Simulation summary

r2SCAN+rVV10 gives Co-doped polar orthorhombic Hf0.5Zr0.5O2 (Pca2₁) with Co on 9.38% of cation sites and charge-compensating vacancies on 4.69% of O sites (stress-free, one quasi-random Zr15Hf14Co3O61 cell) a density of 7.843 g/cm³ and an effective polar phonon frequency of 284 cm-1. DFT (PBEsol) gives Ir80Al20 in amorphous form (melt-quenched) (remark: a learned potential made the glass) a density of 18.2 g/cm³. r2SCAN+rVV10 gives tetragonal ZrO2:Ge (P42/nmc, Ge at 18.8% of cations) (stress-free, one quasi-random Zr26Ge6O64 cell) a density of 6.020 g/cm³ and an effective polar phonon frequency of 263 cm-1. DFT (PBEsol) gives MoSi2 in amorphous form (melt-quenched) (remark: a learned potential made the glass) a density of 5.84 g/cm³ and a volume change from the I4/mmm crystal with as many atoms (uncertain by 0.5 points or more) of 8.7 %. r2SCAN+rVV10 predicts that erbium-doped tetragonal ZrO2 (space group P42/nmc) with Er on 6.25% of its cation sites and compensating vacancies on 1.56% of its O sites (clamped to the polar phase's (111) plane at -2% biaxial strain, in its own lowest orientation, one quasi-random Zr30Er2O63 cell) has a density of 6.324 g/cm³ and an effective polar phonon frequency of 244 cm-1. r2SCAN+rVV10 predicts that wurtzite Al0.83Sc0.17N with In on 16.7% of the cation sites (stress-free, one quasi-random Al32Sc8In8N48 cell) has a density of 4.154 g/cm³, an effective polar phonon frequency (perpendicular to c) of 599 cm-1 and an effective polar phonon frequency (along c) of 528 cm-1. r2SCAN+rVV10 predicts that Sc-doped polar orthorhombic HfO2 (Pca2₁) with Sc on 6.25% of cation sites and charge-compensating vacancies on 1.56% of O sites ((001) film at -1% biaxial strain, one quasi-random Hf30Sc2O63 cell) has a density of 10.244 g/cm³ and an effective polar phonon frequency of 321 cm-1. r2SCAN+rVV10 predicts that calcium-doped tetragonal Hf0.5Zr0.5O2 (space group P42/nmc) with Ca on 6.25% of its cation sites and compensating vacancies on 3.12% of its O sites (clamped to the polar phase's (111) plane at 0% biaxial strain, in its own lowest orientation, one quasi-random Hf15Zr15Ca2O62 cell) (remark: the tetragonal cell is distorted, and is tetragonal only on average) has a density of 7.891 g/cm³ and an effective polar phonon frequency of 223 cm-1. rev-vdW-DF2 predicts that Co2(CO)8 (solid) (molecular crystal, space group P21/m, 4 formula units per primitive cell) has a density of 2.077 g/cm³, a lattice constant along the unique axis of 15.428 Å and a lowest optical phonon wavenumber at Γ of 20 cm-1. r2SCAN+rVV10 gives Ca-doped polar orthorhombic Hf0.5Zr0.5O2 (Pca2₁) with Ca on 3.12% of cation sites and charge-compensating vacancies on 1.56% of O sites ((001) film at +2% biaxial strain, one quasi-random Zr16Hf15CaO63 cell) a density of 7.769 g/cm³ and an effective polar phonon frequency of 282 cm-1. rev-vdW-DF2 predicts that solid Cu(C13H17N2)2 (C13H17N2 has SMILES CCN=C(C)C=C([N-]C)c1ccccc1) (molecular crystal, space group P-1, 2 formula units per primitive cell) has a density of 1.282 g/cm³. r2SCAN+rVV10 predicts that HfO2 in the tetragonal P42/nmc phase with 6.25% anion-site N substitution and compensating vacancies on 3.12% of the O sites (stress-free, Hf32O58N4 cell) (remark: the tetragonal cell is distorted, and is tetragonal only on average) has a density of 10.549 g/cm³ and an effective polar phonon frequency of 245 cm-1. rev-vdW-DF2 predicts that solid Rh(C7H9O2)3 (C7H9O2 has SMILES CC(=O)C1=C([O-])CCC1) (molecular crystal, space group P21/c, 4 formula units per primitive cell, hypothetical packing copied from the Al analogue) has a density of 1.671 g/cm³ and a lattice constant along the unique axis of 15.504 Å. rev-vdW-DF2 gives solid Hf(C5H5)3 (molecular crystal, space group P63/m, 2 formula units per primitive cell) a density of 2.265 g/cm³, a lattice constant a of 7.904 Å and a lattice constant c of 10.132 Å. r2SCAN+rVV10 predicts that wurtzite GaN with Zn on 8.33% of the cation sites and Nb on 4.17% of the cation sites (stress-free, one quasi-random Ga42Zn4Nb2N48 cell) has a density of 6.103 g/cm³, an effective polar phonon frequency (perpendicular to c) of 538 cm-1 and an effective polar phonon frequency (along c) of 512 cm-1. r2SCAN+rVV10 predicts that Si-doped monoclinic Hf0.5Zr0.5O2 (P21/c) with 6.25% of cation sites substituted (clamped to the polar phase's (001) plane at -3% biaxial strain, in its own lowest orientation, one quasi-random Hf15Zr15Si2O64 cell) (remark: the monoclinic phase is strongly distorted) has a density of 7.914 g/cm³ and an effective polar phonon frequency of 331 cm-1. DFT (PBEsol) gives Si lattice sites left vacant at random in CoSi2 [Fm-3m] (2.9 per 100 lattice sites, or 4% of the Si sites) a density of 5.07 g/cm³ and a volume change from the perfect crystal with as many sites (uncertain by 0.5 points or more) of -1.6 %. r2SCAN+rVV10 predicts that Bi-doped polar orthorhombic Hf0.5Zr0.5O2 (Pca2₁) with Bi on 18.8% of cation sites and charge-compensating vacancies on 4.69% of O sites (stress-free, one quasi-random Hf13Zr13Bi6O61 cell) has a density of 8.500 g/cm³ and an effective polar phonon frequency of 265 cm-1. r2SCAN+rVV10 gives Ti-doped monoclinic ZrO2 (P21/c) with 6.25% of cation sites substituted (clamped to the polar phase's (111) plane at -2% biaxial strain, in its own lowest orientation, one quasi-random Zr30Ti2O64 cell) (remark: the monoclinic phase is strongly distorted) a density of 5.792 g/cm³ and an effective polar phonon frequency of 318 cm-1. r2SCAN+rVV10 predicts that O-deficient Al-doped monoclinic Hf0.5Zr0.5O2 (P21/c), 6.25% of cations replaced by Al, 1.56% of O sites vacant to balance the dopant and 1.56% more vacant and uncompensated (stress-free, one quasi-random Hf15Zr15Al2O62 cell) has a density of 7.717 g/cm³ and an effective polar phonon frequency of 351 cm-1. r2SCAN+rVV10 predicts that Hf0.5Zr0.5O2 (T phase, P42/nmc symmetry) (clamped to the polar phase's (111) plane at -1% biaxial strain, in its own lowest orientation, one quasi-random Hf16Zr16O64 cell) has a density of 8.371 g/cm³ and an effective polar phonon frequency of 164 cm-1. rev-vdW-DF2 predicts that solid Nb(NtBu)(NMe2)3 (molecular crystal, space group R-3, 2 formula units per primitive cell, an ordered model of a disordered crystal) has a density of 1.288 g/cm³, a lattice constant a of 11.196 Å, a lattice constant c of 21.115 Å and a lowest optical phonon wavenumber at Γ of 36 cm-1. DFT (PBEsol) gives a random distribution of Al on the Ni sublattice of Ni5Al3 [Cmmm] (6.2 per 100 lattice sites, or 10% of the Ni sites) a density of 6.38 g/cm³ and a volume change from the perfect crystal with as many sites (uncertain by 0.5 points or more) of 3.5 %. DFT (PBEsol) predicts that B atoms dispersed at random in the lattice interstices of W [Im-3m] (6.0 per 100 lattice sites) has a density of 19.0 g/cm³ and a volume change from the perfect crystal with as many sites (uncertain by 0.5 points or more) of 3.7 %.